Calculated properties

Within one-shot HSE06 on r²SCAN+rVV10 orbitals and geometries, a free-standing (112) slab of tetragonal (P42/nmc) HfO<sub>2</sub> with 8 cation layers (indices based on a 3.6 × 3.6 × 5.2 Å unit cell, F substituted for 3 O per 36 Å² on each face, 2 F per O removed) (remark: not checked against measurements; the film left that phase as it relaxed, and what it became depends on the search; the k-mesh can miss a band edge) is found to have an IP (average of both sides) of 10.64 eV, an EA (average of both surfaces) of 4.04 eV and a calculated band gap E<sub>g</sub> (counting any surface states) of 6.6 eV. a Pca2_1 Hf<sub>0.5</sub>Zr<sub>0.5</sub>O<sub>2</sub> (110) slab in vacuum (8 cation layers) (polar c axis, alternating Hf and Zr planes, under -1.5% biaxial strain, clean surfaces) was studied in HSE06 on r²SCAN+rVV10 geometries (remark: this method missed its lab check; the k-mesh can miss a band edge), where its bulk-referenced ionization potential (average of the two surfaces) equals 6.83 eV. a Pca2_1 ZrO<sub>2</sub> (111) slab in vacuum (8 cation layers) (c as the polar axis, uptake of 4 H<sub>2</sub>O per surface plus transfer of 1 H⁺ from the positive to the negative surface, cell area 46 Å²) was studied in one-shot HSE06 on r²SCAN+rVV10 orbitals and geometries (remark: this method missed its lab check; some molecules are loosely bound and turn easily; sensitive to the arrangement of H; the k-mesh can miss a band edge), where its bulk-based ionization potential (IP) of the positive polar face equals 7.05 eV and its ionization energy from the bulk VBM at the negative polar surface equals 6.08 eV. Within one-shot HSE06 on r²SCAN+rVV10 orbitals and geometries, a suspended 4-cation-layer-thick TiO<sub>2</sub> membrane cut parallel to the (101) plane of anatase (I41/amd) (double-sided adsorption, 2 HF per side per (2×1) cell of 39 Å²) (remark: not checked against measurements; sensitive to the arrangement of H; the k-mesh can miss a band edge) is found to have an IP (average of both sides) of 8.60 eV.